We ran PBEsol on HSE06 geometries on the complex formed by As on a lattice site and Zn on a lattice site in silicon-I (charge +1, spin 1, about C3v symmetry, nucleus: Si with 4 Si at 2.36 to 2.37 Å, 5.94 Å from the atom with the most spin, mean of 6 alike) (remark: the ground state is unsure; probably depends on the cell's size) and found that its spin-up minus spin-down electron count in the atom's Voronoi cell is 0.027 electrons.